DFT results

| Crystal | Symmetry | Theory | Result |
|---|---|---|---|
| Al1 Co1 Fe1 | P3m1 | DFT-r2SCAN | volume 11.6 Å³/atom |
| Ge1 Hf3 | I-4 | DFT-r2SCAN | zz component of the Ge electric-field-gradient tensor in its principal axis system 4.57 ×10²¹ V/m²; η$_{Q}$(Ge) 0.42; magnitude of the Ge quadrupole coupling constant 21.7 MHz; highest nuclear quadrupole resonance frequency of germanium 3.56 MHz |